First-principles data

NbSe2 in P6_3mc / GFN1-xTB (tight binding) / N(E) within ~0.4 eV of EF 1.121 states/eV per atom
Y3InN2 in P6_3/mmc, under 4 GPa pressure / GGA-PBEsol / N(E) within ~0.4 eV of EF 0.412 states/eV per atom
MnHgTe2 in R-3m, moments aligned ↑↑↓↓ / SCAN+rVV10 / N(E) within ~0.4 eV of EF 0.442 states/eV per atom / largest atomic spin magnetic moment 3.543 Bohr magnetons
V2TaIr9 in P4/mmm / vdW-DF-cx / N(E) within ~0.4 eV of EF 0.593 states/eV per atom
Hf5ZrMnMg5 in Imm2 / r²SCAN / N(E) within ~0.4 eV of EF 0.603 states/eV per atom
Sb3S4 in P63/m / r²SCAN / N(E) within ~0.4 eV of EF 0.381 states/eV per atom
FeIr4 in C2/m, -3% biaxial strain in the (001) plane / HSE / N(E) within ~0.4 eV of EF 0.492 states/eV per atom / largest atomic spin magnetic moment 3.466 Bohr magnetons
Pt2BiSbAs2 in P2_1 / GGA-PBEsol / N(E) within ~0.4 eV of EF 0.194 states/eV per atom
SrCu2O3 in Pmmn / LDA / N(E) within ~0.4 eV of EF 0.299 states/eV per atom
TiMoSeTe3 in P-6m2 / LDA / N(E) within ~0.4 eV of EF 0.499 states/eV per atom
Ni10HgAu in C2/m, +4.5% shear deformation between [010] and [100] / r²SCAN / N(E) within ~0.4 eV of EF 1.043 states/eV per atom / spin polarisation near the Fermi level -68.72 % / largest atomic spin magnetic moment 0.759 Bohr magnetons
LaPdPtGe2 in F222, ordered, space group I-4m2 / GGA-PBEsol / N(E) within ~0.4 eV of EF 0.625 states/eV per atom
Mg2CrN3 in C2/c / GGA-PBEsol / N(E) within ~0.4 eV of EF 0.306 states/eV per atom / spin polarisation near the Fermi level 91.99 % / largest atomic spin magnetic moment 0.914 Bohr magnetons
Zr8Co2N in C2/m, +1.2% uniaxial deformation along [010] / GGA-PBEsol (remark: doubtful: the average over energy may be far from the value at the Fermi level itself, and can even change the other way) / N(E) within ~0.4 eV of EF 0.935 states/eV per atom
Ag2Cu4Au3Sn3 in P3m1 / MS-B86bl / N(E) within ~0.4 eV of EF 0.243 states/eV per atom
Ru4CoPtAl6 in P4/mmm, (001) biaxial strain, ε = -1% / SCAN / N(E) within ~0.4 eV of EF 0.532 states/eV per atom